Calculated properties

[r²SCAN] TmNiP (space group P63/mmc): real relative permittivity (n² − k²) at 633 nm = -0.67, imaginary permittivity ε″ at 633 nm = 17
[r²SCAN] tetragonal CaCoZn2Ga (space group No. 123): real relative permittivity (n² − k²) at 633 nm = 11, imaginary permittivity ε″ at 633 nm = 23
[r²SCAN] monoclinic Ba3Au4Zn7 (space group No. 12): real relative permittivity (n² − k²) at 633 nm = -8.8, imaginary permittivity ε″ at 633 nm = 17
[r²SCAN] Mg6NiIn3 (space group Pnnm): real relative permittivity (n² − k²) at 633 nm = -21, imaginary permittivity ε″ at 633 nm = 25
[r²SCAN] trigonal Ca3Au8Bi (space group No. 156): real relative permittivity (n² − k²) at 633 nm = -8.5, imaginary permittivity ε″ at 633 nm = 15
[r²SCAN] rhombohedral Hf2BiP (space group No. 160): real relative permittivity (n² − k²) at 633 nm = 7.7, imaginary permittivity ε″ at 633 nm = 22
[r²SCAN] tetragonal ThIrBC (space group No. 129): real relative permittivity (n² − k²) at 633 nm = 6.7, imaginary permittivity ε″ at 633 nm = 18
[r²SCAN] orthorhombic Ba3Pt2Zn3 (space group No. 63): real relative permittivity (n² − k²) at 633 nm = -7.1, imaginary permittivity ε″ at 633 nm = 14
[r²SCAN] rhombohedral Sc2Ga2Te (space group No. 166): real relative permittivity (n² − k²) at 633 nm = 9.5, imaginary permittivity ε″ at 633 nm = 20
[r²SCAN] tetragonal BaPtPb3 (space group No. 107): real relative permittivity (n² − k²) at 633 nm = -3.4, imaginary permittivity ε″ at 633 nm = 23
[r²SCAN] tetragonal ZrPtH (space group No. 129): real relative permittivity (n² − k²) at 633 nm = 10, imaginary permittivity ε″ at 633 nm = 15
[r²SCAN] tetragonal BaPd2Si4 (space group No. 139): real relative permittivity (n² − k²) at 633 nm = -8.6, imaginary permittivity ε″ at 633 nm = 14
[r²SCAN] orthorhombic YMgZr (space group No. 59): real relative permittivity (n² − k²) at 633 nm = -9.2, imaginary permittivity ε″ at 633 nm = 24
[r²SCAN] tetragonal Pt9Cu2In (space group No. 123): real relative permittivity (n² − k²) at 633 nm = -14, imaginary permittivity ε″ at 633 nm = 21
[r²SCAN] BaMgAgZn2 (space group Imm2): real relative permittivity (n² − k²) at 633 nm = -12, imaginary permittivity ε″ at 633 nm = 8.3
[r²SCAN] tetragonal CuAgGa4 (space group No. 123): real relative permittivity (n² − k²) at 633 nm = -18, imaginary permittivity ε″ at 633 nm = 35
[r²SCAN] cubic TiRhCuIn (space group No. 216): real relative permittivity (n² − k²) at 633 nm = 3.7, imaginary permittivity ε″ at 633 nm = 19
[r²SCAN] Cu2AsSe2S (space group Cmc21): real relative permittivity (n² − k²) at 633 nm = 6.4, imaginary permittivity ε″ at 633 nm = 2.5
[r²SCAN] ScTiRhPt (space group F-43m): real relative permittivity (n² − k²) at 633 nm = -3.3, imaginary permittivity ε″ at 633 nm = 6.9
[r²SCAN] orthorhombic Ba3AgGa4 (space group No. 59): real relative permittivity (n² − k²) at 633 nm = 0.10, imaginary permittivity ε″ at 633 nm = 18
[r²SCAN] orthorhombic TaMo3 (space group No. 65): real relative permittivity (n² − k²) at 633 nm = -2.2, imaginary permittivity ε″ at 633 nm = 24
[r²SCAN] tetragonal Pd5AgBi2 (space group No. 139): real relative permittivity (n² − k²) at 633 nm = -6.2, imaginary permittivity ε″ at 633 nm = 25
[r²SCAN] tetragonal MgHfAuIn (space group No. 99): real relative permittivity (n² − k²) at 633 nm = -3.0, imaginary permittivity ε″ at 633 nm = 22
[r²SCAN] tetragonal Ni9GaAs2 (space group No. 123): real relative permittivity (n² − k²) at 633 nm = -18, imaginary permittivity ε″ at 633 nm = 27
[r²SCAN] LaRh3GeB (space group Cmcm): real relative permittivity (n² − k²) at 633 nm = 4.2, imaginary permittivity ε″ at 633 nm = 19
[r²SCAN] Ag4AuO4 (space group I4/m): real relative permittivity (n² − k²) at 633 nm = 7.9, imaginary permittivity ε″ at 633 nm = 4.3
[r²SCAN] MgRh2Bi (space group P4/mmm): real relative permittivity (n² − k²) at 633 nm = 3.0, imaginary permittivity ε″ at 633 nm = 20
[r²SCAN] cubic AuCr2S4 (space group No. 227): real relative permittivity (n² − k²) at 633 nm = 10, imaginary permittivity ε″ at 633 nm = 7.1
[r2SCAN+rVV10] cubic Fr2TlAgI6 (space group No. 225): real relative permittivity (n² − k²) at 633 nm = 2.4, imaginary permittivity ε″ at 633 nm = 1.7
[r2SCAN+rVV10] monoclinic Y6SiAs2Te3 (space group No. 12): real relative permittivity (n² − k²) at 633 nm = 7.0, imaginary permittivity ε″ at 633 nm = 7.0
[r2SCAN+rVV10] Ba3Zr2S6 (space group R-3c): real relative permittivity (n² − k²) at 633 nm = 4.9, imaginary permittivity ε″ at 633 nm = 0.58
[r²SCAN] hexagonal SrLaSn (space group No. 194): real relative permittivity (n² − k²) at 633 nm = 9.0, imaginary permittivity ε″ at 633 nm = 20